With WC, we obtain for cubic TiS2 (Fd-3m) (-2.4% uniaxial strain along [001]) a strain energy per atom of 1.960 meV atom⁻¹ and a longitudinal stress in uniaxial tension (+) or compression (−) of -1.422 GPa.
Calculations on C6H2Ga2Cl2O4 (P-1) (under uniaxial strain of +0.8% in the [100] direction) with rVV10 yield a strain energy per atom of 0.016 meV atom⁻¹ and a longitudinal stress in uniaxial tension (+) or compression (−) of 0.033 GPa.
With EAM (force field), we obtain for CoAg4Cu3 (P3m1) (-1.5% biaxial strain in the (10-10) plane) a strain energy per atom of 3.382 meV atom⁻¹ and a mean biaxial stress (tension positive) of -2.481 GPa.
With CHGNet 0.3.0 (machine-learned potential), we obtain for BaCu2O2 (I41/amd) ((001) plane strained biaxially by +3%, remaining dimensions unchanged) a strain energy per atom of 10.75 meV atom⁻¹ and a mean biaxial stress (tension positive) of 3.063 GPa.
With PET-OMat-S (machine-learned potential), we obtain for CoPt2Ni9 (P-3m1) ((0001) plane strained biaxially by +1%, remaining dimensions unchanged) a strain energy per atom of 3.393 meV atom⁻¹ and a mean biaxial stress (tension positive) of 4.542 GPa.
With MACE-MPA-0 (machine-learned potential), we obtain for 27H-SiC (P3m1) ((0001) in-plane biaxial strain of +1%) a strain energy per atom of 3.738 meV atom⁻¹ and a mean biaxial stress (tension positive) of 5.590 GPa.
With DFT-r2SCAN, we obtain for InGa6As3Sb4 (R3m) (-3% biaxial strain in the (0001) plane) a strain energy per atom of 21.07 meV atom⁻¹ and a mean biaxial stress (tension positive) of -4.293 GPa.
With MEAM (force field), we obtain for CoNi3Al4 (Pmmm) (-1% biaxial strain in the (100) plane) a strain energy per atom of 1.482 meV atom⁻¹ and a mean biaxial stress (tension positive) of -1.949 GPa.